{"compound": "hafnon (hafnium silicate)", "system": "La(Hf)–Ti(Hf) pair, most favourable atomic arrangement for each defect charge", "method": "HSE06", "remark": "not checked against measurements", "relaxation volume (charge state -1, electron reservoir at the VBM) [Å3]": 11.4, "relaxation volume in charge state -1 with the Fermi level at the conduction band minimum [Å3]": 7.5, "dE_f/dε_∥ ((001) biaxial strain, tension positive, charge state -1, E_F = E_VBM) [meV/%]": -197, "rate of change of the formation energy with uniaxial-stress tensile strain along [100], q = -1, Fermi energy at the valence band edge, lowest value over orientations [meV/%]": -94, "strain coefficient of the formation energy (tension positive) for uniaxial loading along [100] with free lateral relaxation, most positive over orientations, charge -1, Fermi level at E_V [meV/%]": -93}